Simulation summary

Task: estimate the HSE06 result for the ZrCu3 (0001) surface (P6_3/mmc) (6.3 Å thin film) (remark: doubtful: it includes the strain energy of another functional's geometry).
Answer: E_surf 1.74 J/m2

Q: What does LDA give for the Ti5O2 (001) surface (C2/c) (8.0 Å thin film) (remark: doubtful: it includes the strain energy of another functional's geometry)?
A: The E_surf is 2.38 J/m2.

Q: What does PBEsol give for the (001) surface of rutile HfO2 (P42/mnm) (6.4 Å film)?
A: The E_surf is 1.72 J/m2.

Task: estimate the MS-B86bl result for the SrScCuSSe2 (110) surface (Cmcm) (11.2 Å thin film) (remark: doubtful: it includes the strain energy of another functional's geometry).
Answer: E_surf 0.51 J/m2

Q: What does r²SCAN give for the CaZn3Al (100) surface (I4mm) (4.2 Å thin film)?
A: The E_surf is 0.97 J/m2.

Q: What does HSE06 give for the KNCO (11-20) surface (R3m) (6.2 Å thin film)?
A: The E_surf is 0.17 J/m2.

Q: What does HSE06 give for the (010) surface of LaRh2Zn5 (Immm) (3.7 Å film) (remark: doubtful: it includes the strain energy of another functional's geometry)?
A: The E_surf is 1.00 J/m2.

Task: estimate the HSE06 result for the (101) surface of MgZr4Rh5 (P4/mmm) (12.7 Å film) (remark: doubtful: it includes the strain energy of another functional's geometry).
Answer: E_surf 2.04 J/m2

Q: What does MACE-MPA-0 (machine-learned potential) give for the La4N2O (11-20) surface (R-3m) (3.6 Å thin film)?
A: The E_surf is 0.34 J/m2.

Task: estimate the optB88-vdW result for the RhPt2Al3 (110) surface (P4/mmm) (10.3 Å thin film) (remark: doubtful: it includes the strain energy of another functional's geometry).
Answer: E_surf 1.42 J/m2

Q: What does PET-OMat-S+D3(BJ) (machine-learned potential) give for the (10-10) surface of wurtzite CdSe (P63mc) (3.7 Å film)?
A: The E_surf is 0.37 J/m2.

Task: estimate the r²SCAN result for the Pt2AuSn6 (10-10) surface (P-31m) (5.8 Å thin film).
Answer: E_surf 0.87 J/m2

Task: estimate the MACE-MPA-0 (machine-learned potential) result for the K3InBr4 (100) surface (I4/mmm) (16.3 Å thin film).
Answer: E_surf 0.09 J/m2

Q: What does PBEsol give for the MoPt4 (100) surface (I4/m) (9.3 Å thin film)?
A: The E_surf is 2.87 J/m2.

Q: What does PET-OMat-S (machine-learned potential) give for the Co4InO8 (001) surface (F-43m) (12.2 Å thin film)?
A: The E_surf is 0.63 J/m2.

Q: What does OFR2 give for the (100) surface of ZrTiO4 (P-421m) (7.1 Å film) (remark: doubtful: it includes the strain energy of another functional's geometry)?
A: The E_surf is 1.14 J/m2.